Calculations on Sn substituting for Ge (site 6 of 7) in Ge7S2Se2Te3 (Cm) (1 in 28) with PBEsol yield a calculated widest gap near the Fermi level of 0.277 eV and a calculated gap between filled and empty levels of 0.277 eV. With rev-vdW-DF2, we obtain for Hf3ZrS4Te4 (Pm) a formation energy of -1.27 eV per atom. Calculations on a neutral Sb-on-In antisite (site 1 of 2) in BiIn2Sb3Te9 (P1) (30-atom cell, from the pure elements) with rVV10 yield a formation energy of 0.26 eV. Calculations on rhombohedral Pb3SrNaB3N6 (R-3m) with r2SCAN yield a mean electron effective mass of 0.38 electron masses. With PBEsol, we obtain for the (010) face of monoclinic Ti2HfMoC4 (titanium hafnium molybdenum carbide) (C2/m) (6.2 Å thick film) a surface energy of 3.44 J/m². Calculations on a sheet of Sb2SeTe2 (C2/m) (1 layer) with rev-vdW-DF2 yield a mean distance to the nearest neighbour of 2.919 Å, a height between the outermost atoms of 7.607 Å, a lattice constant a of 4.194 Å and a lattice constant b of 7.260 Å. Calculations on a v_Zn (q = 0) center (site 2 of 5) in orthorhombic Zn7CdSe2Te6 (Pmm2) (32-atom simulation cell, with respect to the elemental phases) with vdW-DF-C09 (remark: doubtful: it includes the strain energy of another functional's geometry) yield a formation energy of 1.76 eV. Calculations on 3R-NbSe2 with PBEsol+DMFT yield a largest lasting moment of a d shell in the paramagnet of 0.280 μB and a largest instantaneous moment of a d shell of 1.714 μB.